Computed values

rVV10 predicts that C34H20F4O2 (P-1) (at 3 GPa) has a calculated direct gap Eg,dir of 0.915 eV. HSE06+D3 predicts that C2H6Hg (P21/c) (at 0.5 GPa) has a calculated direct gap Eg,dir of 5.242 eV. DD-r2SCANH predicts that Rb2CdTiO4 (I-4) has a calculated direct gap Eg,dir of 6.409 eV. DFT-HSE06 predicts that beta-beryllium oxide has a calculated direct gap Eg,dir of 9.222 eV and a direction-averaged hole mass mh (harmonic mean) of 1.119 m_0. When BeO (P63mc) is measured, the band gap is 10.6 eV.